DFT results

[DFT-PBEsol] Cd3ZnS2Te2 in Cmm2: transverse wave speed cT in a polycrystalline solid = 1.789 km/s, elastic Debye temperature θD = 198.2 K
[PET-OMat-S (machine-learned potential)] Sn4PbGeTe6 in C2/m: transverse wave speed cT in a polycrystalline solid = 1.811 km/s, elastic Debye temperature θD = 188.0 K
[MACE-MPA-0 (machine-learned potential)] SnSiC2 in P-4m2: transverse wave speed cT in a polycrystalline solid = 3.980 km/s, elastic Debye temperature θD = 556.4 K
[MACE-MPA-0 (machine-learned potential)] Cu3FeY6 in P-6: transverse wave speed cT in a polycrystalline solid = 1.864 km/s, elastic Debye temperature θD = 216.8 K
[DFT (LDA)] GaAgBeS3 in P-1: transverse wave speed cT in a polycrystalline solid = 2.275 km/s, elastic Debye temperature θD = 286.0 K
[MACE-MPA-0 (machine-learned potential)] NbTa2Sr3O9 in P-3m1: transverse wave speed cT in a polycrystalline solid = 3.234 km/s, elastic Debye temperature θD = 452.9 K
[MACE-MPA-0 (machine-learned potential)] CdMg2Ca2O5 in Immm: transverse wave speed cT in a polycrystalline solid = 4.225 km/s, elastic Debye temperature θD = 605.4 K
[PET-MAD-S 1.6 (machine-learned potential)] Ga5N4As in Cm: transverse wave speed cT in a polycrystalline solid = 3.755 km/s, elastic Debye temperature θD = 527.0 K